{"formula": "Y3InB", "sg": "Pm-3m", "xc": "DFT-r2SCAN", "total magnetic moment per atom [Bohr magnetons per atom]": 0.0}
{"formula": "CrScF5", "sg": "P-1", "xc": "r2SCANh", "calculated bandgap [eV]": 4.0}